Calculated properties

| Compound | Space group | Case | Method | Remark | Result |
|---|---|---|---|---|---|
| Al7BN8 | Cm | Ag-on-B substitution (Ag_B), ordered alloy, chemical potentials referenced to the elemental phases | DFT-HSE06 | not checked against measurements | defect formation energy E^f for a mid-gap Fermi level 3.27 eV; ground-state defect charge for E_F − E_V = E_g/2 -2 e; defect formation energy at the valence band maximum (q = +1) 4.72 eV; defect formation energy at the valence band maximum (q = 0) 5.28 eV; defect formation energy at the valence band maximum (q = -1) 6.39 eV; defect formation energy at the valence band maximum (q = -2) 8.31 eV |
| CH2CH2OH adsorbed on Mo(110) precovered with 1.1 PhMe per nm² | - | A = 1.75 nm² | rev-vdW-DF2 | - | net atoms-in-molecules (AIM) charge of the adsorbate -0.52 e; adsorption-induced work function change -0.34 eV; highest harmonic vibrational frequency of the adsorbate 3569 cm⁻¹ |
| reaction NiCp2(g) + 43/2 O3(g) → Ni(s) + 10 CO2(g) + 7/2 H2(g) + 43/2 O2(g) + 3/2 H2O(g) | - | - | optB88-vdW//rev-vdW-DF2 | this method missed its lab check, putting depositions too far uphill | ZPE-uncorrected reaction energy (electronic energies only) -74.75 eV; Gibbs free energy change at 200 °C for gaseous reactants and products each at 1 bar -84.09 eV; Gibbs free energy change at 300 °C for gaseous reactants and products each at 1 bar -86.01 eV; Gibbs free energy change at 400 °C for gaseous reactants and products each at 1 bar -87.89 eV |
| a-InGaZnO (In:Ga:Zn = 2:3:1) | - | In atom (bonded to 5 O; 2.91 Å from the defect) at interstitial H (charge -1; as a hydroxyl; nearest metals Ga at 2.3 Å, Zn at 2.5 Å, Zn at 2.8 Å, Ga at 2.9 Å and In at 2.9 Å) | HSE06 on r2SCAN geometries | such values missed their lab check, which had only other elements; a learned potential made the glass; it may ionize in a larger cell; metals trap two of the electrons, and in HSE06 such forms are almost never as stable as charge +1 | nuclear quadrupole interaction constant C_Q(¹¹⁵In) 136 MHz |
| amorphous Ga-Zn oxide (Ga:Zn = 1:5) | - | Zn atom (bonded to 4 O; 2.29 Å from the defect) at interstitial H (charge +1; as a hydroxyl; nearest metals Zn at 2.3 Å, Zn at 2.3 Å, Zn at 2.4 Å, Zn at 2.6 Å and Zn at 2.9 Å) | LAK on r2SCAN geometries | such values missed their lab check; a learned potential made the glass | ⁶⁷Zn quadrupolar coupling constant C_Q -15.9 MHz |
| Zn-site-doped ZnO (P63mc, [Ti]/([Ti]+[Zn]) = 6.25%, N_Ti = 2.6×10²¹ cm⁻³) | - | neutral dopants repeated periodically, r2SCAN lattice constants of the undoped host, site symmetry m (C_s), SOC neglected | HSE06 on r2SCAN geometries | not checked against measurements; another form is close in energy, and other methods may prefer it | band centre of the lowest spin-majority Ti d band within the conduction band, measured from the valence band maximum 5.18 eV; lower band edge of the lowest majority-channel Ti d resonance in the conduction band with respect to the VBM 5.03 eV; E_top(lowest majority-spin Ti d, CB) − E_VBM 5.48 eV; degree of filling of the lowest majority-spin titanium d impurity level in the conduction band 0.0 %; titanium share of the lowest majority-spin Ti d band in the conduction band 74 % |
| interstitial carbon close to the interface of Al2O3 with the (0001) face of 4H-SiC | - | 1.0 Å into the amorphous Al2O3 from interface 1, the Si face, (0001), of 4H-SiC against Al2O3, bonded to 1 O + 1 Si at charge +2, bonded to 1 Al + 1 H + 1 O + 1 Si at charge -2 | TASK | one site in one model; includes a wider rearrangement of the stack; the same calculation in HSE06 missed its lab check | defect level (+2/+1) above E_V of 4H-SiC 0.73 eV; defect level (+1/0) above E_V of 4H-SiC 1.74 eV |
| gaseous SiHBr | - | name: bromosilylene | binary-encounter-Bethe (BEB) theory on G0W0 levels//ωB97X-D3(BJ) | not checked against measurements | total electron-impact ionization cross section at 70 eV 8.51 Å²; total electron-impact ionization cross section at 100 eV 7.78 Å²; total electron-impact ionization cross section at 200 eV 5.65 Å²; total electron-impact ionization cross section at 500 eV 3.09 Å²; total electron-impact ionization cross section at 1000 eV 1.82 Å² |